At the PBEsol on HSE06 geometries level, Ni replacing Al in wurtzite AlN (space group P6$_{3}$mc) (charge 0, spin 3/2, about C3v symmetry, nucleus: Al with 4 N at 1.88 to 1.90 Å, 3.11 Å from the atom with the most spin, mean of 6 alike) (remark: the isotropic part lacks core polarization) shows a ²⁷Al isotropic hyperfine coupling constant of 1.69 MHz and a ²⁷Al dipolar hyperfine coupling b (A$_{∥}$ = a$_{iso}$ + 2b) of 0.65 MHz.